At the r2SCAN meta-GGA level, Au4Si in I-42m shows a unit cell dimension a of 5.734 Å, a c of 5.497 Å, a density of 14.99 g cm⁻³, a mean NN distance of 2.492 Å and an average distance from Si to its 8 nearest neighbors of 2.522 Å.